DFT results

| crystal | symmetry | case | functional | shear modulus [GPa] | Young's modulus [GPa] |
|---|---|---|---|---|---|
| GdRu₂Si₂ | I4/mmm | - | DFT-r2SCAN | 87 | 220 |
| RbAgZrTe₃ | P2₁/m | - | r2SCAN+rVV10 | 12 | 32 |
| CsAg₂TaTe₄ | P2 | - | DFT-r2SCAN | 7 | 18 |
| calcite-type indium(III) borate | - | - | r2SCAN+rVV10 | 78 | 204 |
| LiYBiSb | P4/nmm | no spin | DFT-r2SCAN | 32 | 79 |
| Rb2PtTe2 | Immm | - | r2SCAN+rVV10 | 11 | 28 |
| LaOs₃BeB | P6₃/mmc | - | DFT-r2SCAN | 71 | 192 |
| Tl₅InTe₄ | P-1 | - | r2SCAN+rVV10 | 5.8 | 15.7 |
| Ni3Ga4Ge3 | Im-3m | - | DFT-r2SCAN | 12 | 34 |
| Cr₂BeB₆ | P6/mmm | no spin | DFT-r2SCAN | 171 | 424 |
| ReCoNi₄ | P-6 | - | DFT-r2SCAN | 100 | 265 |
| VIrB | Pnma | - | DFT-r2SCAN | 127 | 333 |
| TlSbTe₂ (thallium antimony ditelluride) | P-1 | - | r2SCAN+rVV10 | 10.5 | 27.3 |
| YRu₂As₂ | I4/mmm | - | DFT-r2SCAN | 70 | 181 |
| CsAg4BaTe4 | P4/mmm | - | r2SCAN+rVV10 | 12 | 31 |
| Zr₂Cd | I4/mmm | - | DFT-r2SCAN | 33 | 88 |